BeCaAsI (space group P-3m1, No. 164) by r²SCAN -> electron band mass 0.43 mₑ
In2Zn3O6 (space group R3m, No. 160) by HSE06 with spin-orbit coupling where it matters -> electron band mass 0.25 mₑ